First-principles data

a-InGaZnO4, O atom (neighbours Zn at 1.98 Å (which has 4 O), In at 2.08 Å (5 O), In at 2.13 Å (4 O), Ga at 2.32 Å (4 O); 2.23 Å from the defect) at an O vacancy (charge 0; the missing O was bonded to 1 In, 2 Ga and 1 Zn; nearest metals Ga at 1.5 Å, Ga at 1.7 Å, Zn at 2.2 Å, In at 2.4 Å and Ga at 3.5 Å), spectral broadening 1 eV, measured ZnO peak used as the energy calibration standard by r²SCAN with a full core hole (remark: such values missed their lab check; a learned potential made the glass) => onset of the O K-edge absorption (where the cross-section reaches 0.25 Mb) 531.27 eV, centroid of the O K-edge absorption (over 528 to 548 eV) 538.18 eV, peak energy of the O K-edge absorption (1st of 3 peaks) 533.1 eV, peak energy of the O K-edge absorption (2nd of 3 peaks) 537.3 eV, peak energy of the O K-edge absorption (3rd of 3 peaks) 540.9 eV
bare RuAl (110) substrate, surface Ru atom (bonded to 6 Al and 4 Ru, and to Zr of the adsorbate; 0.2 Å below the adsorbate-free surface's top heavy atom) beside intact adsorbed ZrCl4, at a coverage of 1.00/nm² by r²SCAN ΔSCF on r²SCAN+rVV10 geometries (remark: its lab check passed, but had no case like this; its calibration, in a metal, may not carry over) => core-level Ru 3d5/2 binding energy (from the Fermi level, calibrated to one measured line) 278.93 eV